Computed values

Fe3Co (Immm), (010) surface, 7.9 Å film by DFT-PBEsol => mean nearest-neighbour distance 2.392 angstrom, vertical distance between the film's topmost and bottommost nuclei 5.946 angstrom, shortest interatomic distance 2.349 angstrom